{"compound": "gaseous Se(NH2)2", "system": "name: diamidoselenium", "method": "PBE0-D3(BJ)//ωB97X-D3(BJ)", "remark": "not checked against measurements", "vertical ionization energy [eV]": 8.80, "adiabatic ionization energy [eV]": 7.91}
{"compound": "gaseous MgCp(SH)", "system": "name: (cyclopentadienyl)(sulfanyl)magnesium", "method": "r²SCAN-D4//ωB97X-D3(BJ)", "remark": "not checked against measurements", "vertical ionization energy [eV]": 8.36, "adiabatic ionization energy [eV]": 8.30, "adiabatic electron affinity [eV]": 0.37, "anion vertical detachment energy [eV]": 1.05}
{"compound": "gaseous SOCl2", "system": "name: thionyl chloride", "method": "B2GP-PLYP-D3(BJ)//ωB97X-D3(BJ)", "remark": "not checked against measurements", "vertical ionization energy [eV]": 11.27, "adiabatic ionization energy [eV]": 10.75, "vertical electron affinity [eV]": 0.48, "anion vertical detachment energy [eV]": 4.34}
{"compound": "gaseous SnH3Cl", "system": "name: chlorotrihydridotin", "method": "r²SCAN-D4//ωB97X-D3(BJ)", "remark": "not checked against measurements", "vertical ionization energy [eV]": 10.73, "adiabatic ionization energy [eV]": 10.44, "adiabatic electron affinity [eV]": 0.69, "anion vertical detachment energy [eV]": 2.22}
{"compound": "gaseous GaF2I", "system": "name: difluoroiodogallium", "method": "r²SCAN-D4//ωB97X-D3(BJ)", "remark": "this method's mean absolute error is over its lab check's limit", "vertical ionization energy [eV]": 10.69}
{"compound": "gaseous Ga(NCO)", "system": "name: (isocyanato)gallium", "method": "ωB97M-V//ωB97X-D3(BJ)", "remark": "not checked against measurements", "vertical ionization energy [eV]": 10.47, "adiabatic ionization energy [eV]": 9.86, "vertical electron affinity [eV]": 0.15, "adiabatic electron affinity [eV]": 0.29, "anion vertical detachment energy [eV]": 0.39}
{"compound": "gaseous Ni(CO)(CNMe)", "system": "name: carbonyl(methyl isocyanide)nickel", "method": "r²SCAN-D4//ωB97X-D3(BJ)", "remark": "not checked against measurements; the double hybrid and the other functionals disagree", "vertical ionization energy [eV]": 7.00, "adiabatic ionization energy [eV]": 7.03}
{"compound": "gaseous AlI2", "system": "name: aluminium diiodide", "method": "PBE0-D3(BJ)//ωB97X-D3(BJ)", "remark": "not checked against measurements", "vertical ionization energy [eV]": 8.02, "vertical electron affinity [eV]": 1.89, "adiabatic electron affinity [eV]": 2.54, "anion vertical detachment energy [eV]": 2.90}